Calculated properties

r2SCAN run on SnSi2 (space group I4/mmm) finished: formation energy = 0.6 eV per atom
SevenNet-0 (machine-learned potential) run on Au3Ag3In2Sn (space group P3m1) finished: formation energy = -0.1 eV per atom
LDA run on strontium gallium tantalate (space group I4/m) finished: formation energy = -3.2 eV per atom
PBEsol run on ScInTe2Se (space group P2/m) finished: formation energy = -0.7 eV per atom
PBE run on SrAl2ZrO6 (space group I-42m) (remark: doubtful: it includes the strain energy of another functional's geometry) finished: formation energy = -3.0 eV per atom
LDA run on CSi11 (space group C2) finished: formation energy = 0.1 eV per atom
r2SCAN+rVV10 run on ordered AlSe0.5S0.5 (space group P-6m2) finished: formation energy = -0.9 eV per atom
PBEsol run on La6AlSn (space group P4/mmm) finished: formation energy = -0.4 eV per atom
PBE run on ScCrC2 (space group P63/mmc) (remark: doubtful: it includes the strain energy of another functional's geometry) finished: formation energy = -0.4 eV per atom
MACE-MPA-0 (machine-learned potential) run on Au2PbP2 (space group Cmcm) finished: formation energy = -0.2 eV per atom
PBEsol run on CuAlNBr (space group R3m) finished: formation energy = 0.0 eV per atom
r2SCAN run on Ni3Au3Sn2 (space group Pmm2) (remark: doubtful: it includes the strain energy of another functional's geometry) finished: formation energy = 0.0 eV per atom
PBEsol run on In2Ga (space group Cmmm) finished: formation energy = 0.0 eV per atom
RPBE run on Au4Cu (space group R-3m) finished: formation energy = 0.0 eV per atom
PBE run on Hf3Fe4Ge4 (space group Immm) finished: formation energy = -0.5 eV per atom
PBEsol run on Cs2Ag2Br5I (space group Fmm2) (remark: doubtful: it includes the strain energy of another functional's geometry) finished: formation energy = -1.0 eV per atom
LDA run on NbSnO4 (space group R-3m) (remark: doubtful: it includes the strain energy of another functional's geometry) finished: formation energy = -2.4 eV per atom
PET-MAD-S 1.6 (machine-learned potential) run on AlGa5N6 (space group P31m) finished: formation energy = -0.8 eV per atom
r2SCAN run on HfGe5N8 (space group R-3m) (remark: doubtful: it includes the strain energy of another functional's geometry) finished: formation energy = -0.2 eV per atom
LDA run on CoPtCu2 (space group Cmmm) (remark: doubtful: it includes the strain energy of another functional's geometry) finished: formation energy = 0.2 eV per atom
PBE+D3 run on Te4Se5 (space group P1), P1 order with 89% unlike pairs (remark: doubtful: it includes the strain energy of another functional's geometry) finished: formation energy = 0.0 eV per atom
PBE+D3(BJ) run on ordered GaSe0.75S0.25 (space group P3m1) finished: formation energy = -0.6 eV per atom
BLYP run on hafnium silicate (space group I41md) (remark: doubtful: it includes the strain energy of another functional's geometry) finished: formation energy = -2.9 eV per atom; vs expt.: HfSiO4 (hafnon (zircon structure), I41/amd): formation enthalpy -2050.6 kJ/mol (298 K, drop solution calorimetry)
rev-vdW-DF2 run on aluminum nitride (space group P63/mmc) finished: formation energy = -1.0 eV per atom; vs expt.: AlN (wurtzite, P63mc): formation enthalpy -318.4 kJ/mol (300 K)